{"formula": "MgCs6S4", "sg": "P6_3mc", "xc": "hybrid DFT (HSE06)", "theoretical band gap E_g [eV]": 2.7}
{"formula": "GaCu2S3", "sg": "Cc", "xc": "hybrid DFT (HSE06)", "theoretical band gap E_g [eV]": 0.0}
{"formula": "AgAuSe", "sg": "C2/m", "xc": "hybrid DFT (HSE06)", "theoretical band gap E_g [eV]": 0.0}
{"formula": "Bi3GaS6", "sg": "Cmc21", "xc": "hybrid DFT (HSE06)", "theoretical band gap E_g [eV]": 2.1}
{"formula": "hexagonal CdS", "xc": "hybrid DFT (HSE06)", "theoretical band gap E_g [eV]": 2.2, "measured": "band gap = 2.42 eV (wurtzite, at Γ)"}
{"formula": "Bi4CaS7", "sg": "C2/m", "xc": "hybrid DFT (HSE06)", "theoretical band gap E_g [eV]": 1.6}
{"formula": "Ga3CuP2Se2", "sg": "Fmm2", "xc": "DD-r²SCANH with spin-orbit coupling", "theoretical band gap E_g [eV]": 1.2}
{"formula": "Ta4SrO11", "sg": "P6_322", "xc": "DFT (r2SCAN)", "theoretical band gap E_g [eV]": 4.0}